According to hybrid DFT (HSE06), Ga3O3(PO4) (R3m, no. 160) has a computed minimum direct energy gap of 5.43 eV and a computed band gap with SOC of 5.43 eV.
At the hybrid DFT (HSE06) level, GaGeO3 (P-31m, no. 162) shows a computed minimum direct energy gap of 4.03 eV and a computed band gap with SOC of 3.93 eV.
At the DFT (r2SCAN) level, copper beryllium gallium sulfide (CuBe2GaS4) (I-42m, no. 121) shows a computed minimum direct energy gap of 2.79 eV.
According to DFT (r2SCAN), magnesium gallium aluminum telluride (MgGaAlTe4) (I-4, no. 82) has a computed minimum direct energy gap of 2.16 eV.
According to hybrid DFT (HSE06), Pb5Te4Se (I4/mmm, no. 139) has a computed minimum direct energy gap of 0.86 eV and a computed band gap with SOC of 0.11 eV.
According to hybrid DFT (HSE06), lead bismuth vanadium oxide (PbBiVO5) (P-1, no. 2) has a computed minimum direct energy gap of 4.06 eV and a computed band gap with SOC of 3.82 eV.
According to hybrid DFT (HSE06), CuZn2AlSe4 (I-42m) has a computed minimum direct energy gap of 2.30 eV and a computed band gap with SOC of 2.23 eV.
According to hybrid DFT (HSE06), TlInGa2Se4 (I422) has a computed minimum direct energy gap of 0.59 eV and a computed band gap with SOC of 0.48 eV.
According to DFT (r2SCAN), iron diboride (Pnma, no. 62) has a computed minimum direct energy gap of 0.78 eV.
At the hybrid DFT (HSE06) level, BaTe2O6 (Cmcm, no. 63) shows a computed minimum direct energy gap of 3.97 eV and a computed band gap with SOC of 3.33 eV.
At the hybrid DFT (HSE06) level, SrGeS3 (P21/c) shows a computed minimum direct energy gap of 3.53 eV and a computed band gap with SOC of 3.30 eV.
At the hybrid DFT (HSE06) level, barium copper oxide (BaCu2O2) (I4_1/amd, no. 141) shows a computed minimum direct energy gap of 2.58 eV.